When Cl incorporated on the Se sublattice (next to 2 Mn and 3 Ni) in a sheet of manganese cobalt nickel selenide (MnCoNiSe3) (1/18 substitution) is calculated with r2SCAN+rVV10 (remark: doubtful), the density of states within about 0.4 eV of the Fermi energy is 0.557 states/eV per atom, the spin polarization near the Fermi level is 31.90 %, the total magnetic moment per cell is 27.56 μB and the max. atomic spin moment ms is 3.938 μB. When the Mn-Fe-Pt-Ni compound MnFe2Pt2Ni5 (P4/mmm) is calculated with DFT (r2SCAN), the density of states within about 0.4 eV of the Fermi energy is 0.912 states/eV per atom, the spin polarization near the Fermi level is -50.45 % and the max. atomic spin moment ms is 3.640 μB. We ran HSE12s on yttrium hafnium phosphide (Y2HfP3) (I4/mmm) and found that its density of states within about 0.4 eV of the Fermi energy is 0.232 states/eV per atom. We ran DFT (PBEsol) on a neutral Ga-on-Pd antisite in LaPdGaN (P4/nmm) (32-atom cell) and found that its density of states within about 0.4 eV of the Fermi energy is 0.333 states/eV per atom. We ran WC on YRhPtSi2 (P4/nmm) and found that its density of states within about 0.4 eV of the Fermi energy is 0.376 states/eV per atom. We ran HISS on a neutral Fe vacancy in manganese iron silicide (Mn3FeSi4) (R3) (supercell size: 32 atoms) and found that its density of states within about 0.4 eV of the Fermi energy is 0.256 states/eV per atom, its spin polarization near the Fermi level is -22.32 %, its total magnetic moment per cell is 36.39 μB and its max. atomic spin moment ms is 3.202 μB. When a neutral Ga vacancy (10-fold site) in magnesium gallium nitride (Mg6Ga5N) (R-3c) (supercell size: 24 atoms) is calculated with hybrid DFT (HSE06), the density of states within about 0.4 eV of the Fermi energy is 0.193 states/eV per atom. When Hf incorporated on the Zr sublattice (6-fold site) in zirconium iron antimonide (Zr10FeSb5) (C2) (1/20 substitution) is calculated with HSE12s, the density of states within about 0.4 eV of the Fermi energy is 0.540 states/eV per atom and the max. atomic spin moment ms is 3.462 μB. When a neutral Fe vacancy in Ta-Fe compound Ta3Fe (Pm-3n) (supercell size: 32 atoms) is calculated with DFT (LDA), the density of states within about 0.4 eV of the Fermi energy is 0.833 states/eV per atom. When a neutral Ta-on-Nb antisite in TiTa4NbC6 (P3m1) (48-atom cell) is calculated with DFT (PBEsol), the density of states within about 0.4 eV of the Fermi energy is 0.319 states/eV per atom. We ran AM05 on Hf2ZrTiIr8Zn4 (Imm2) and found that its density of states within about 0.4 eV of the Fermi energy is 0.371 states/eV per atom. When the Ir-Sn compound IrSn2 (Fm-3m) is calculated with r2SCAN+rVV10, the density of states within about 0.4 eV of the Fermi energy is 0.401 states/eV per atom. When a neutral Sb-on-As antisite defect in ordered ScAs0.25Sb0.75 (Cmmm) (supercell size: 32 atoms) is calculated with hybrid DFT (HSE06), the density of states within about 0.4 eV of the Fermi energy is 0.124 states/eV per atom. We ran HISS on PtPd9Au2 (P4/mmm) and found that its density of states within about 0.4 eV of the Fermi energy is 0.904 states/eV per atom. We ran OFR2 on the Y-Ga-Al compound YGa4Al (Pmma) and found that its density of states within about 0.4 eV of the Fermi energy is 0.363 states/eV per atom. We ran hybrid DFT (HSE06) on Mg incorporated on the Sc sublattice (next to 6 Cl) in Sc7BCl12 (R-3) (1/14 substitution) and found that its density of states within about 0.4 eV of the Fermi energy is 0.346 states/eV per atom. We ran DFT (PBEsol) on Au incorporated on the Pd sublattice (next to 3 Ga, 4 Pd, 3 Sc and 1 Zr) in Sc-Zr-Pd-Ga compound ScZrPd4Ga2 (P-6m2) (1/16 substitution) and found that its density of states within about 0.4 eV of the Fermi energy is 0.549 states/eV per atom. We ran N12 on Sn substituting for Sb in Ba2Au4Ga3Sb (P-4m2) (1 in 4) and found that its density of states within about 0.4 eV of the Fermi energy is 0.502 states/eV per atom. When Sn incorporated on the vanadium sublattice in a sheet of platinum vanadium sulfide (PtV2S6) (1/6 substitution) is calculated with hybrid DFT (HSE06), the density of states within about 0.4 eV of the Fermi energy is 0.149 states/eV per atom. When W incorporated on the Pd sublattice in Ta-Pd compound TaPd (P4/nmm) (with 12.5% tungsten) is calculated with r2SCAN+SOC, the density of states within about 0.4 eV of the Fermi energy is 0.618 states/eV per atom. When Pb incorporated on the Ga sublattice in titanium gallium carbide (Ti3GaC) (R-3m) (1/7 substitution) is calculated with hybrid DFT (HSE06), the density of states within about 0.4 eV of the Fermi energy is 0.454 states/eV per atom. When Al incorporated on the Sn sublattice (site 1 of 3) in Ba-Mg-Ag-Sn compound Ba2MgAg3Sn4 (C222) (1/12 substitution) is calculated with DFT (PBEsol), the density of states within about 0.4 eV of the Fermi energy is 0.421 states/eV per atom. We ran MS-PBEl on the Y-Zr-Ir compound Y3ZrIr8 (Cm) (remark: doubtful: the average over energy may be far from the value at the Fermi level itself, and can even change the other way) and found that its density of states within about 0.4 eV of the Fermi energy is 0.739 states/eV per atom. When a neutral La vacancy in Ba-Ca-La compound BaCaLa (P4/nmm) (supercell size: 24 atoms) is calculated with AM05, the density of states within about 0.4 eV of the Fermi energy is 1.344 states/eV per atom. We ran optB88-vdW on Se incorporated on the S sublattice (site 2 of 4) in NbW3S4Te4 (Pm) (1/8 substitution) and found that its density of states within about 0.4 eV of the Fermi energy is 0.386 states/eV per atom. When a neutral Hf vacancy (site 2 of 4) in vanadium hafnium tantalum carbide (VHf4TaC6) (P1) (supercell size: 36 atoms) is calculated with hybrid DFT (HSE06), the density of states within about 0.4 eV of the Fermi energy is 0.166 states/eV per atom. When a neutral Sn vacancy in nickel tin antimonide (Ni8Sn2Sb) (Immm) (supercell size: 33 atoms) is calculated with DFT (LDA), the density of states within about 0.4 eV of the Fermi energy is 0.962 states/eV per atom. We ran r2SCAN+D3(BJ) on 1T-HfTe2 and found that its density of states within about 0.4 eV of the Fermi energy is 0.206 states/eV per atom. We ran DFT (PBEsol) on a neutral Cu vacancy (9-fold site) in La-Cu-Zn compound La3Cu4Zn7 (C2/m) (supercell size: 28 atoms) (remark: doubtful: it relaxed to a cell whose proportions differ from the given one's by over 8%) and found that its density of states within about 0.4 eV of the Fermi energy is 0.592 states/eV per atom. When tantalum iridium germanide (TaIrGe) (P-43m) is calculated with optPBE-vdW (remark: doubtful: the average over energy may be far from the value at the Fermi level itself, and can even change the other way), the density of states within about 0.4 eV of the Fermi energy is 0.459 states/eV per atom. When the Ta-W-Mo compound TaW3Mo4 (Pmmm) is calculated with DFT (PBEsol), the density of states within about 0.4 eV of the Fermi energy is 0.474 states/eV per atom. We ran OFR2 on NiCu2Al4 (I4/mmm) and found that its density of states within about 0.4 eV of the Fermi energy is 0.248 states/eV per atom.